DFT results

## Co(CH2CCH2)(CO) on Co(0001)
rev-vdW-DF2 results
nearest-neighbour distance from adsorbate Co to surface Co: 2.31 Å
shortest C–Co bond length between adsorbate and surface: 1.87 Å
longest intra-adsorbate Co-C bond length: 2.33 Å
d_max(C-C) within the adsorbate: 1.48 Å
d(Co–O) in the adsorbate: 1.97 Å
d(C–O) in the adsorbate: 1.26 Å